Computed values

compound  symmetry  system  functional  remark  substitution energy [eV]
Hf4GeC2Bi  P-6m2  Si substituting for Ge, 1 in 4  vdW-DF3-opt1  doubtful: it includes the strain energy of another functional's geometry  0.23
Ni4 Ti3  R-3  rhodium substituting for titanium, substituted fraction x = 1/12  r2SCAN+rVV10  -  0.42
As1 Nb1 Te1  C2/m  tungsten substituting for niobium, substituted fraction x = 1/10  SCAN+rVV10  doubtful: it includes the strain energy of another functional's geometry  2.24
ordered AlAs0.5Sb0.5  Cm  tin substituting for antimony (site 1 of 3), substituted fraction x = 1/8  DFT (r2SCAN)  -  0.68
Cl1 Cu1 O2 Sr2  R-3m  nitrogen substituting for oxygen, substituted fraction x = 1/8  hybrid DFT (HSE06)  doubtful: it includes the strain energy of another functional's geometry  5.10
Fe2 Ni1 Pt1  I4/mmm  ruthenium substituting for iron, substituted fraction x = 1/16  N12  doubtful: it includes the strain energy of another functional's geometry  0.66
Se4 Ti5  I4/m  silicon substituting for titanium (12-fold site), substituted fraction x = 1/15  hybrid DFT (HSE06)  -  1.19
O7 P2 Pd2  C2/c  gallium substituting for palladium (site 2 of 2), substituted fraction x = 1/8  DFT (PBEsol)  -  -2.33
C1 Si6 V10  P-31m  tantalum substituting for vanadium (site 3 of 3), substituted fraction x = 1/20  hybrid DFT (HSE06)  -  -0.20
beta-Mn-type Mo3Al2C  -  chromium substituting for molybdenum, substituted fraction x = 1/12  OFR2  doubtful: it includes the strain energy of another functional's geometry  0.09
In2 Pt3  P6_3/mmc  palladium substituting for platinum, substituted fraction x = 1/24  DFT (r2SCAN)  -  -0.03
ScZr2PdCu2Al3  Amm2  Cd substituting for Pd, 1 in 4  SevenNet-l3i5 (machine-learned potential)  -  2.35
B2 IrAl  -  titanium substituting for aluminum, substituted fraction x = 1/16  DFT (r2SCAN)  -  0.25
Ag1 Au5  P-6m2  platinum substituting for silver, substituted fraction x = 1/4  DFT (PBEsol)  -  0.19
cubic SrTiO3  Pm-3m  rhenium substituting for strontium, substituted fraction x = 1/8  N12  doubtful: it includes the strain energy of another functional's geometry  11.61
Al1 Ir1 Ni1 Zr1  F-43m  zinc substituting for aluminum, substituted fraction x = 1/8  DFT (r2SCAN)  -  0.84
Ca1 O4 W1  C2/c  zirconium substituting for calcium, substituted fraction x = 1/4  AM05  doubtful: it includes the strain energy of another functional's geometry  1.77
As1 Cl5 Fr2  I4mm  bromine substituting for chlorine (site 2 of 2), substituted fraction x = 1/20  DFT (PBEsol)  -  0.26
Ba5 O15 Ta4  P-3m1  phosphorus substituting for oxygen (site 1 of 3), substituted fraction x = 1/15  MACE-MPA-0 (machine-learned potential)  -  5.82
Al4 As4 Cd1 Se1  R3m  germanium substituting for arsenic (site 1 of 4), substituted fraction x = 1/16  DFT (LDA)  doubtful: it includes the strain energy of another functional's geometry  1.80
L21 TiCu2Al  -  vanadium substituting for titanium, substituted fraction x = 1/8  hybrid DFT (HSE06)  doubtful: it includes the strain energy of another functional's geometry  0.52
Ca1 Mg1 O6 Ti2  R3  silver substituting for magnesium, substituted fraction x = 1/4  r2SCAN+D3(BJ)-ATM  -  6.77
B1 C3 K2 N3  Fdd2  germanium substituting for nitrogen (5-fold site), substituted fraction x = 1/12  MACE-MPA-0 (machine-learned potential)  doubtful: it relaxed to a cell whose proportions differ from the given one's by over 8%  3.05
Au1 La2 Rh3 Sb4  C222  zirconium substituting for lanthanum, substituted fraction x = 1/6  DFT (r2SCAN)  -  2.70